Simulation summary

Formula, System, Method, Net spin on all the In atoms [electrons], Net spin on all the O atoms [electrons]
bixbyite diindium trioxide, "V(In), charge state 0, total spin 1/2, In site with CN = 6 (avg. In–O 2.19 Å), point group ≈ C2", HSE06, -0.01, 1.00